Computed values

A neutral N interstitial in ScZrP2 [R-3m] (52-atom cell, from the pure elements) was studied in HSE06 hybrid DFT (remark: doubtful: it includes the strain energy of another functional's geometry), where its ΔE_f equals 1.23 eV.
Within PBEsol+D3(BJ), the neutral nitrogen vacancy in Li14P2N6O3 [P-3] (pure-element reservoirs, 25-atom supercell) (remark: doubtful: it includes the strain energy of another functional's geometry) is found to have a ΔE_f of 4.40 eV.